Computed values

alpha-Al2O3 (R-3c), interstitial Pt, net spin 1 μB at charge +3 and 0 μB at charge +2 by DD-r²SCAN (remark: the same atoms are lower as another defect; a lower electronic state was found; such values missed their lab check) -> reorganisation energy λ for q = +3, starting at the q = +2 equilibrium geometry 1.64 eV, Huang–Rhys factor S for relaxation in charge state +3 from the geometry of charge state +2 28, accepting-mode phonon energy ħΩ for charge state +3, along the +3/+2 configuration coordinate 51 meV, reorganisation energy λ for q = +2, starting at the q = +3 equilibrium geometry 1.77 eV, Huang–Rhys factor S for relaxation in charge state +2 from the geometry of charge state +3 31, accepting-mode phonon energy ħΩ for charge state +2, along the +3/+2 configuration coordinate 51 meV